DFT results

HfCoCuGa in P3m1 was studied in r²SCAN, where its enthalpy of formation equals -0.36 eV atom⁻¹.
Na3PSe2S2 in P21212 was studied in r²SCAN, where its enthalpy of formation equals -0.98 eV atom⁻¹.
Within r²SCAN, Ba2CdAlSi2 in P-6m2 is found to have a mass density of 4.48 g/cm³, an E_compound − E_competing phases of 39 meV/atom, an E_coh per atom of 3.43 eV atom⁻¹ and a density of states at the Fermi level of 0.47 per eV per atom.
CrRhTe in F-43m was studied in PBEsol, where its net magnetic moment μ equals 1.01 μB per atom.
Within r²SCAN, KNaTa2O6 in R3 is found to have an atomic volume of 14.0 Å^3/atom.
Within r²SCAN, Th2SnN2Br in P4/nmm (no spin) is found to have a mass density of 8.42 g/cm³, an E_coh per atom of 6.14 eV atom⁻¹ and a density of states at the Fermi level of 0.168 per eV per atom.
Within r²SCANh, LiInSe2 (lithium indium diselenide) in R-3m is found to have an atomic volume of 21.5 Å^3/atom.
Within DD-RSH-CAM with spin-orbit coupling, KSrCl3 in R3c is found to have a calculated E_g^dir − E_g (DD-RSH-CAM) of 0.00 eV.
Within r²SCAN, RbOH in Cmc21 is found to have a B_0 of 26 GPa.
U3Pt3Ga8 in Immm was studied in PBEsol, where its atomic volume equals 17.6 Å^3/atom.
C1b MnPtSb was studied in r²SCAN, where its B_0 equals 118 GPa.
Fe2GeO4 (iron orthogermanate) in Fd-3m was studied in r²SCAN+U, where its net magnetic moment μ equals 0.00 μB per atom.